Simulation summary

formula  space group  system  theory  remark  result
triclinic FeO7P2Zn  P1, no. 1  -  PBEsol+SOC  -  theoretical E_gap 0.25 eV
tetragonal TaTiZn4  P4/mmm, no. 123  at the lattice parameters of TiVZn4  DFT (r2SCAN)  -  ρ0λ along c 20.83 10⁻¹⁶ Ω m²
orthorhombic Al2W  Cmcm, no. 63  -  DFT (r2SCAN)  -  volume per atom 15.0 A^3/atom
Mg6TiO8  Fm-3m  -1.5% uniaxial strain along [001]  hybrid DFT (HSE06)  -  mass density 3.600 g cm⁻³; mean nearest-neighbour (NN) spacing 2.014 Å; distance from oxygen to the closest atom in its first coordination shell 1.935 Å; maximum first-shell O–neighbour separation r_max 2.121 Å; mean transverse strain ε_trans 0.416 %
rhombohedral NaPSe2  R-3m, no. 166  -  DFT (r2SCAN)  -  E_form -0.42 eV atom⁻¹
monoclinic ordered Cs0.4Li0.6At  C2/m, no. 12  +2.4% biaxial strain parallel to (100)  HISS+SOC  -  theoretical E_gap 3.11 eV
LiScNiSi  F-43m  +2.4% biaxial strain in the (001) plane, other dimensions held  PET-OMat-S (machine-learned potential)  -  lowest zone-center optical phonon frequency (negative if imaginary) 190.1 cm^-1
tetragonal CoTa2  I4/mcm, no. 140  -  EAM (force field)  without LO-TO splitting  highest optical phonon frequency at Γ 304 cm^-1
SeAt  P-1  -  BEEF-vdW  -  lowest zone-center optical phonon frequency (negative if imaginary) 38.75 cm^-1
Pb4STe3  C2/m  -  PET-OMat-S (machine-learned potential)  -  volume per atom 33.2 A^3/atom
KRbTl2O2  Cm  -1.6% biaxial strain in the (010) plane  PET-OMat-S+D3(BJ) (machine-learned potential)  -  volume per atom 24.0 A^3/atom
rhombohedral Ca2PRh3  R-3m, no. 166  -  DFT-PBEsol  -  bulk resistivity at room temperature 35.0 μΩ-cm
Ag2InCl3  Immm  -  DFT (r2SCAN)  -  volume per atom 25.5 A^3/atom
BeCdSeTe  Pmm2  +1% uniaxial strain along [001]  DFT-PBEsol  -  lowest zone-center optical phonon frequency (negative if imaginary) 64.24 cm^-1
W2Ag2CuAl3  P4mm  -  HSE12s+SOC  -  average DOS within approximately ±0.2 eV of the Fermi level 0.356 states/eV per atom
BaSr3Pd  Pm-3m  -  PET-OMAD-S (machine-learned potential)  -  bulk modulus B0 20 GPa